compound  symmetry  method  result
monoclinic Ba3Sn2Bi2  C2/m, no. 12  r²SCAN+rVV10  tin electric field gradient (Vzz) -23.2 ×10²¹ V/m²; Sn-site field-gradient asymmetry parameter 0.58; bismuth electric field gradient (Vzz) 80.0 ×10²¹ V/m²; Bi-site field-gradient asymmetry parameter 0.68; Bi quadrupolar coupling magnitude 816 MHz; maximum bismuth nuclear quadrupole resonance (NQR) frequency 131 MHz
monoclinic LiMg2ScSe4  P2/m, no. 10  HSE06  calculated smallest direct gap 1.95 eV; calculated band gap in the presence of spin-orbit coupling 1.80 eV; calculated min. direct gap (incl. SOC) 1.80 eV
hexagonal LaMgRu  P-62m, no. 189  r2SCAN  lanthanum electric field gradient (Vzz) -4.99 ×10²¹ V/m²; La-site field-gradient asymmetry parameter 0.83; La quadrupolar coupling magnitude 24.8 MHz; maximum lanthanum nuclear quadrupole resonance (NQR) frequency 4.93 MHz; magnesium electric field gradient (Vzz) -0.81 ×10²¹ V/m²; Mg-site field-gradient asymmetry parameter 0.08
cubic ScNi4Au  F-43m, no. 216  r2SCAN  small-sphere absorption in water over the 400–700 nm range 19 μm²/μm³; small-sphere absorption in water over the 700–1350 nm range 3.4 μm²/μm³
monoclinic PdCu5Zn4  C2/m, no. 12  r2SCAN  unscreened plasma frequency 7.72 eV; root-mean-square Fermi velocity 10.0 ×10⁵ m/s; figure of merit ρ0λ 8.58 ×10⁻¹⁶ Ω m²; smallest intraband plasma frequency 7.28 eV; ħω_p (max) 8.09 eV; electrical resistivity times electron mean free path (ρ·λ) for transport along the best axis 7.84 ×10⁻¹⁶ Ω m²
orthorhombic La2Ni3Si6  Cmmm, no. 65  r2SCAN  mean atomic volume 16.5 Å^3/atom
CsCoAmSe3  Cmcm  r²SCAN+rVV10  cesium electric field gradient (Vzz) 5.25 ×10²¹ V/m²; Cs-site field-gradient asymmetry parameter 0.93; Cs quadrupolar coupling magnitude 0.435 MHz; maximum cesium nuclear quadrupole resonance (NQR) frequency 0.085 MHz; cobalt electric field gradient (Vzz) 2.42 ×10²¹ V/m²; Co-site field-gradient asymmetry parameter 0.80
Ti6RuTe2  P-62m  r2SCAN  K0 130 GPa